Calculated properties

[DFT (r2SCAN)] CaZnSi (P6_3/mmc): ρ × λ (worst axis) = 94.0 ×10⁻¹⁶ Ω m²
[DFT (r2SCAN)] CaGeSi (P2/m): ρ × λ (worst axis) = 85.1 ×10⁻¹⁶ Ω m²
[DFT (r2SCAN)] Sr3Ag2Ge3 (Cmcm): ρ × λ (worst axis) = 72.3 ×10⁻¹⁶ Ω m²
[DFT (r2SCAN)] Pd2Pt2Sn (C2/m): ρ × λ (worst axis) = 10.9 ×10⁻¹⁶ Ω m²
[DFT (r2SCAN)] Rh6Ga5Sn (Cmmm): ρ × λ (worst axis) = 18.0 ×10⁻¹⁶ Ω m²
[DFT (r2SCAN)] Ti2VC2 (Cmcm): ρ × λ (worst axis) = 21.3 ×10⁻¹⁶ Ω m²
[DFT (r2SCAN)] AcPt2Si2 (P4/nmm): ρ × λ (worst axis) = 57.3 ×10⁻¹⁶ Ω m²
[DFT (r2SCAN)] Sc3Pt2Ga3 (P-62m): ρ × λ (worst axis) = 28.8 ×10⁻¹⁶ Ω m²
[DFT (r2SCAN)] Ca3AgSn2 (Pnma): ρ × λ (worst axis) = 92.7 ×10⁻¹⁶ Ω m²
[DFT (r2SCAN)] YMg3Cu8 (R3m): ρ × λ (worst axis) = 16.0 ×10⁻¹⁶ Ω m²
[DFT (r2SCAN)] ordered ScHf0.25Zr0.75 (Pmn2_1): ρ × λ (worst axis) = 20.8 ×10⁻¹⁶ Ω m²
[DFT (r2SCAN)] ordered Zr0.8Ti0.2N (I4/m): ρ × λ (worst axis) = 8.04 ×10⁻¹⁶ Ω m²
[DFT (r2SCAN)] Ca5Ni15B4 (P6_3/mmc): ρ × λ (worst axis) = 31.2 ×10⁻¹⁶ Ω m²
[DFT (r2SCAN)] ScHf2InC (P4/mmm): ρ × λ (worst axis) = 17.4 ×10⁻¹⁶ Ω m²
[DFT (r2SCAN)] TaFeSi2 (Immm): ρ × λ (worst axis) = 36.8 ×10⁻¹⁶ Ω m²
[DFT (r2SCAN)] AgSb3S6 (P21/m): ρ × λ (worst axis) = 136 ×10⁻¹⁶ Ω m²